Computed values

DFT-LDA predicts that neutral V_Sr in strontium hafnium oxide in R-3 (30 atoms per supercell, pure elements as reference) (remark: doubtful: it includes the strain energy of another functional's geometry) has a defect formation energy of 9.66 eV.
SG4 gives neutral V_N (next to 2 Hf and 4 Ti) in ordered Hf₀.₇₅Ti₀.₂₅N in P4/mmm (32 atoms per supercell, pure elements as reference) (remark: doubtful: it includes the strain energy of another functional's geometry) a defect formation energy of 2.85 eV.
vdW-DF predicts that neutral V_Te (site 4 of 5) in Cd₃Zn₃SeTe₅ in P3m1 (36 atoms per supercell, pure elements as reference) (remark: doubtful: it includes the strain energy of another functional's geometry) has a defect formation energy of 0.68 eV.
BEEF-vdW predicts that a neutral vanadium-on-tantalum antisite defect in TaNb₄VN₆ in R3 (48 atoms per supercell, pure elements as reference) (remark: doubtful: it includes the strain energy of another functional's geometry) has a defect formation energy of 0.19 eV.
DFT (PBEsol) gives neutral V_Co (site 1 of 4) in TiTaCo₄Pt₂ in Pmm2 (32 atoms per supercell, pure elements as reference) a defect formation energy of 2.07 eV.
r2SCAN meta-GGA gives neutral V_Ag (next to 6 Ag and 6 Al) in Ag₅Al₇ in P2/m (24-atom supercell, Al-rich conditions) a defect formation energy of 0.66 eV.
HSE06 hybrid DFT predicts that neutral Vac_Ni in V₂FeNiSn₂ in I-42d (24 atoms per supercell, pure elements as reference) (remark: doubtful: it includes the strain energy of another functional's geometry) has a defect formation energy of 2.20 eV.
MACE-MPA-0 (machine-learned potential) predicts that neutral V_Ti in Ba₂LaTi₂O₇ in I4/mmm (24 atoms per supercell, pure elements as reference) has a defect formation energy of 8.58 eV.
DFT-LDA gives neutral V_Br (site 2 of 2) in cesium tribromocuprate(II) in I4/mmm (30 atoms per supercell, pure elements as reference) (remark: doubtful: it includes the strain energy of another functional's geometry) a defect formation energy of 1.27 eV.
DFT-LDA gives a neutral Zn vacancy in ZnNi2Se4 in I41/amd (28-atom cell, from the pure elements) (remark: doubtful: it includes the strain energy of another functional's geometry) a defect formation energy of 1.30 eV.
r2SCAN+rVV10 gives neutral V_Na (site 1 of 2) in Na₂PbMnBr₆ in R3 (30 atoms per supercell, pure elements as reference) (remark: doubtful: it includes the strain energy of another functional's geometry) a defect formation energy of 3.92 eV.
r2SCAN+D3(BJ) predicts that neutral V_S in ordered GaSe₀.₅S₀.₅ in R-3m (32 atoms per supercell, pure elements as reference) has a defect formation energy of 3.71 eV.
r2SCAN+rVV10 gives neutral V_Al (next to 1 P and 3 Sb) in Al₄PAsSb₂ in R3m (32 atoms per supercell, pure elements as reference) (remark: doubtful) a defect formation energy of 2.57 eV.
r2SCAN meta-GGA gives neutral V_Fe (next to 4 Fe, 2 Ni and 6 Pt) in Fe₆Pt₅Ni in Immm (36 atoms per supercell, pure elements as reference) (remark: doubtful: it includes the strain energy of another functional's geometry) a defect formation energy of 1.57 eV.
HSE06 hybrid DFT predicts that neutral La_In in SrLaIn in P6₃/mmc (36 atoms per supercell, pure elements as reference) (remark: doubtful: it includes the strain energy of another functional's geometry) has a defect formation energy of 3.24 eV.
PET-OMat-S (machine-learned potential) gives neutral Vac_W in V₃W in Fm-3m (32-atom supercell, W-rich conditions) a defect formation energy of 3.10 eV.